Calculated properties

1. WMo₃S₄Se₄ in P-6m2, neutral S_Se (next to 3 Mo), 36 atoms per supercell, pure elements as reference: r²SCAN+D3(BJ) formation energy -0.5 eV
2. Rb2ScAgF6 in Fm-3m, neutral Rb vacancy, 30-atom cell, from the pure elements: r²SCAN formation energy 4.9 eV
3. KH in Fm-3m, neutral Cu interstitial, 32-atom cell, H-rich: MACE-MPA-0 (machine-learned potential) formation energy 1.2 eV
4. intermetallic Mg₃ScZr₂ in C2/m, neutral v_Mg (next to 8 Mg, 2 Sc and 2 Zr), 36 atoms per supercell, pure elements as reference: GGA-PBEsol formation energy 1.4 eV
5. magnesium zinc oxide Mg₄Zn₃O₇ in R3, neutral v_O (site 1 of 3), 28 atoms per supercell, pure elements as reference: optB88-vdW (remark: doubtful: it includes the strain energy of another functional's geometry) formation energy 6.1 eV
6. rubidium sodium scandium bromide Rb₂NaScBr₆ in I4/m, neutral Hᵢ, 30 atoms per supercell, pure elements as reference: HSE (remark: doubtful: it includes the strain energy of another functional's geometry) formation energy 2.4 eV
7. KTiPSe₅ in P-1, neutral Kᵢ, 32 atoms per supercell, pure elements as reference: r²SCAN+D3(BJ)-ATM (remark: doubtful: it includes the strain energy of another functional's geometry) formation energy -2.0 eV
8. magnesium cadmium zinc oxide Mg₃Cd₂Zn₃O₈ in P3m1, neutral v_Mg (site 1 of 3), 48 atoms per supercell, pure elements as reference: r²SCAN formation energy 8.7 eV
9. Hf₂Zr₂SSe₇ in P3m1, neutral v_S, 48 atoms per supercell, pure elements as reference: r²SCAN+rVV10 (remark: doubtful) formation energy 4.3 eV
10. ScPtPd2 in P4/mmm, neutral Pd vacancy, 32-atom cell, from the pure elements: r²SCAN+SOC (remark: doubtful: it includes the strain energy of another functional's geometry) formation energy 1.8 eV
11. gold silver indium antimonide Au₅Ag₂In₆Sb₂ in P1, neutral In_Sb (4-fold site), 30 atoms per supercell, pure elements as reference: PET-OMat-S (machine-learned potential) formation energy -0.5 eV
12. cesium lutetium bismuth sulfide Cs₂Lu₂Bi₂S in I4/mmm, neutral v_Bi, 35 atoms per supercell, pure elements as reference: r²SCAN formation energy 2.6 eV